We ran ωB97X-D3(BJ) on the transition state of the gas-phase ligand exchange MoH2Cp2 + AlI3 → MoHCp2I + AlHI2 (singlet path) and found that its length of the forming Al–H bond is 1.59 Å and its Mayer bond order (MBO) of the Al–H bond being formed is 0.77.

We ran RPBE//r2SCAN+rVV10 on the reaction N(g) → N(surface) on N/RuAl(110) with 16.0 N atoms nm⁻² adsorbed on the originally clean surface (A = 1.00 nm² per surface cell) (remark: r2SCAN+rVV10 missed its lab check; a rebuilt layer, which a real surface needn't reach; r2SCAN+rVV10's magnetism here may be an artefact) and found that its coverage-averaged reaction energy, 0 → this coverage is -4.93 eV.

We ran r²SCAN on the N_O defect in a-In-Ga-O (In/Ga = 3/1) (in place of an O atom that was bonded to four In atoms at 2.15, 2.16, 2.17 and 2.21 Å) (remark: a learned potential made the glass; not checked against measurements, and a related check on crystals missed; a single hole may be bound too weakly; one site in one model; includes a lasting rearrangement of the glass) and found that its effective correlation energy U is 0.16 eV.

When a Cl atom (in C3H7ClSi; bonded to Si, and to Co of the surface) of reacted Si(nPr)Cl3 (split into C3H7ClSi (on Co) and 2 × Cl (on Co)) on clean (0001) surface of cobalt (at a coverage of 1.19/nm²) is calculated with PBEsol ΔSCF on r2SCAN+rVV10 geometries (remark: its lab check passed, but had no case like this; other products may be lower), the binding energy Eb of the chlorine 2p3/2 level with respect to the Fermi energy after calibration to one experimental line is 198.79 eV.

When an adsorbed layer of 1,3-C6H8 on Rh(211) (1.07 nm² cell, chd: 1,3-cyclohexadiene) is calculated with rev-vdW-DF2, the Φ at 0.9 adsorbates per nm² is 4.39 eV, the mean atoms-in-molecules (Bader) net charge per adsorbate at 0.9 per square nanometre is -0.05 e, the Φ at 1.9 adsorbates per nm² is 3.97 eV, the mean atoms-in-molecules (Bader) net charge per adsorbate at 1.9 per square nanometre is -0.12 e, the Φ at 2.8 adsorbates per nm² is 3.68 eV and the mean atoms-in-molecules (Bader) net charge per adsorbate at 2.8 per square nanometre is -0.20 e.

When the gas-phase dissociative electron attachment e⁻ + GaCl2(PH3) → GaCl(PH3) + Cl⁻ is calculated with PBE0-D3(BJ)//ωB97X-D3(BJ) (remark: not checked against measurements), the thermochemical threshold Eth(0 K) is -1.09 eV.

When the reaction MoF6 → MoF6* (between the inhibitors) at a full inhibitor layer of ethanol (bound by EtOH → C2H5O* + ½ H2; 6.7 per nm²) on bare TiN(100) surface (1.78 nm² surface unit cell, gas-phase pressure of 10 Pa) is calculated with transition-state theory on r2SCAN+rVV10 (remark: not checked against measurements; each molecule is taken to wait as the bound ion; from a constrained structure, not a true saddle; its electronic state is in doubt; the adsorbed precursor is ionized, so this holds only at about one per cell; the top may be a constrained point on the way into the layer; with estimated vibrations), the kB T² d ln k/dT for the reaction from the adsorbed state at 400 °C is 0.94 eV, the log10 of the pre-exponential factor for the reaction from the adsorbed state in s⁻¹ at 400 °C is 12.2, the lg(k/s⁻¹) for the reaction starting from the adsorbed state, 400 °C is 5.1 and the log10(r_fwd / s⁻¹) per site at 400 °C, reverse reaction neglected is 4.0.

We ran LAK on r2SCAN geometries on an H atom (neighbours Ga at 1.53 Å (which has 4 O); nearest O at 2.53 and 2.62 Å; H at 2.09 Å) at an O vacancy holding two H (charge 0; as two H on metals; the missing O was bonded to 3 Ga; nearest metals Ga at 2.0 Å, Ga at 2.0 Å, Ga at 2.5 Å, Ga at 3.2 Å and Ga at 3.6 Å) in amorphous oxide of In and Ga in the atomic ratio 1:5 (remark: such values missed their lab check, which had only other elements; a learned potential made the glass) and found that its ²H NMR quadrupolar coupling parameter C_Q is 0.092 MHz and its EFG asymmetry parameter η is 0.08.

When gaseous SiH3SiH (name: silylsilylene) is calculated with ωB97M-V without VV10//ωB97X-D3(BJ) (remark: not checked against measurements), the mean static electronic polarizability volume α′ is 10.0 Å^3.

We ran TASK on oxygen vacancy near the a-HfO2/a-InGa3Zn2O8 interface (at a depth of 0.2 Å in amorphous HfO2 from interface 1, with 2 Hf and 1 In nearest neighbors) (remark: one site in one model; one charge is only metastable; includes a wider rearrangement of the stack; a lower structure may be missing; the same calculation in HSE06 missed its lab check) and found that its (+2/0) charge transition level above the VBM of amorphous InGa3Zn2O8 is 3.31 eV.

When an In atom (bonded to 5 O at 2.04 to 2.26 Å) in amorphous In-Ga-Zn oxide (In:Ga:Zn = 1:1:4) (defect-free, quenched sample 2) is calculated with r²SCAN (remark: such values missed their lab check, which had only other elements; a learned potential made the glass), the C_Q(¹¹⁵In) is -258 MHz and the EFG asymmetry parameter η is 0.74.

We ran HSE06 on r2SCAN geometries on an O atom (bonded to 1 Ga and 3 Zn; 2.98 Å from the defect) at an O vacancy holding two H (charge +2; as one H on metal and a hydroxyl; the missing O was bonded to 1 In, 1 Ga and 2 Zn; nearest metals Ga at 1.7 Å, Zn at 2.1 Å, Zn at 2.3 Å, In at 2.8 Å and Ga at 3.5 Å) in amorphous In-Ga-Zn oxide (In:Ga:Zn = 1:3:2) (remark: such values missed their lab check; a learned potential made the glass) and found that its ¹⁷O quadrupole coupling C_Q (eQV_zz/h) is 2.93 MHz.